Compound  Symmetry  Case  Functional  Remark  Result
WSnSe₄  P6̄m2  vanadium incorporated on the Sn sublattice, on 1 of 4 sublattice sites  PBE+D3(BJ)  -  density of states within about 0.4 eV of the Fermi energy 0.316 states/eV per atom; spin polarization P close to the Fermi level 5.76 %; net spin magnetization integrated over the cell 0.429 μ_B; maximum local spin moment 0.487 μ_B
Ti₅S₈  C2/m  Cl incorporated on the S sublattice (Cl(S)) (site 2 of 3), on 1 of 16 sublattice sites  GFN1-xTB (tight binding)  doubtful: it relaxed to a cell whose proportions differ from the given one's by over 8%  density of states within about 0.4 eV of the Fermi energy 1.669 states/eV per atom
TaMo₃S₆Se₂  Imm2  neutral S vacancy (V(S)) (next to 3 Mo), 24 atoms/cell  optB88-vdW  -  density of states within about 0.4 eV of the Fermi energy 0.311 states/eV per atom
TaNbWC₃  I4mm  neutral Ta-on-Nb antisite defect (Ta(Nb)), 30 atoms/cell  DFT (PBEsol)  -  density of states within about 0.4 eV of the Fermi energy 0.345 states/eV per atom
NaAgSc₂Te₂Se₂  P4/mmm  -  MS2  -  density of states within about 0.4 eV of the Fermi energy 0.251 states/eV per atom
PtPd2  P-3m1  -  rSCAN  doubtful  density of states within about 0.4 eV of the Fermi energy 1.479 states/eV per atom
Nb₅W₃Se₈S₈  P1  -  PBE+D3(BJ)  doubtful  density of states within about 0.4 eV of the Fermi energy 0.505 states/eV per atom
AuAg₃  P6̄m2  Pt incorporated on the Au sublattice (Pt(Au)), x_Pt = 25%  DFT (PBEsol)  doubtful  density of states within about 0.4 eV of the Fermi energy 0.309 states/eV per atom
Si₃CGe₂  I4̄m2  neutral C vacancy (V(C)), 30 atoms/cell  DFT (PBEsol)  -  density of states within about 0.4 eV of the Fermi energy 0.205 states/eV per atom
W3HfS8  P-6m2  Sb substituting for W (site 2 of 2), 1 in 9  vdW-DF2  -  density of states within about 0.4 eV of the Fermi energy 0.203 states/eV per atom
Fe5Rh4Co  P4/m  Pt substituting for Fe (8-fold site), 10% Pt  DFT (PBE)  doubtful: the average over energy may be far from the value at the Fermi level itself, and can even change the other way  density of states within about 0.4 eV of the Fermi energy 0.955 states/eV per atom; spin polarization P close to the Fermi level -42.82 %
iron  I4/mmm  substitutional Pt (Pt(Fe)), on 1 of 32 sublattice sites  DFT (PBE)  -  density of states within about 0.4 eV of the Fermi energy 1.306 states/eV per atom; spin polarization P close to the Fermi level 2.12 %; net spin magnetization integrated over the cell 2.297 μ_B; maximum local spin moment 1.815 μ_B
Ti2Al3Si  Pm  -  r2SCAN meta-GGA  -  density of states within about 0.4 eV of the Fermi energy 0.556 states/eV per atom; TiSi₂–TiAl₂ mixing energy (Cmcm endmembers as reference) 22.90 meV/atom
HfTiV₂O₈  Pm  -  DFT (PBEsol)  -  density of states within about 0.4 eV of the Fermi energy 0.223 states/eV per atom; spin polarization P close to the Fermi level 74.00 %; maximum local spin moment 1.011 μ_B
Cu₂GaBi  P6̄m2  Ge incorporated on the Bi sublattice (Ge(Bi)), on 1 of 8 sublattice sites  AM05  doubtful  density of states within about 0.4 eV of the Fermi energy 0.297 states/eV per atom
dhcp cobalt  P6₃/mmc  substitutional Fe (Fe(Co)) (site 2 of 2), x_Fe = 25%  DFT (PBE)  -  density of states within about 0.4 eV of the Fermi energy 1.120 states/eV per atom; spin polarization P close to the Fermi level -52.03 %; net spin magnetization integrated over the cell 7.306 μ_B; maximum local spin moment 2.436 μ_B